Simulation summary

Task: estimate the GGA-PBEsol result for tetragonal CaMgMo2O8 (P422).
Answer: highest zone-center phonon frequency of the computed cell 853.3 cm-1

Task: estimate the GFN1-xTB (tight binding) result for a neutral sulfur vacancy defect (site 3 of 3) in trigonal NbW2S3Se3 (P3m1) (supercell of 36 atoms) (remark: doubtful: it relaxed to a cell whose proportions differ from the given one's by over 8%).
Answer: DOS near EF (about ±0.4 eV) 0.397 states/eV per atom